DFT results

Stillinger-Weber (force field) run on Zn2SSe in P-4m2, (001) in-plane biaxial strain of -2.4% finished: volume = 21 Å³ per atom
WC run on CoCu in P4/nmm finished: calculated band gap = 0.0 eV
GGA-PBEsol run on ZrS2 in Pca21 finished: electron effective mass = 0.81 electron masses
LDA run on Ta2O5 in I4/mmm finished: energy relative to the Pmm2 structure = 172.8 meV/atom
GGA-PBEsol run on collapsed tetragonal CaFe2As2, (110) in-plane biaxial strain of -2.4% finished: strain normal to the (110) plane = 1.357 %
PET-OMat-S (machine-learned potential) run on HfTaTi2Si4 in Pmm2 finished: lowest optical phonon at the zone centre (negative if imaginary) = 44.84 cm⁻¹
GGA-PBEsol run on CeO2 in P42/mnm finished: formation energy = -3.3 eV per atom; vs experimental value: CeO2 (Fm-3m): formation enthalpy = -1089 kJ/mol (298 K)
GGA-PBE run on Si2GeSn in R3m, -0.5% axial strain in the [11-20] direction finished: mean transverse strain = 0.110 %
PET-OMat-S (machine-learned potential) run on HfZrNbN3 in P3m1, (0001) in-plane biaxial strain of +0.5% finished: volume = 12 Å³ per atom
optB88-vdW run on Sc3W3Sb2 in Amm2, at 2 GPa finished: calculated band gap = 0.0 eV
r²SCAN+D3(BJ) run on 1T'-MoTe2 finished: shortest distance from Te to its first shell of neighbours = 2.696 Å, longest distance from Te to its first shell of neighbours = 2.822 Å
revPBE run on TaNb2P3 in P-3m1 finished: calculated band gap = 0.0 eV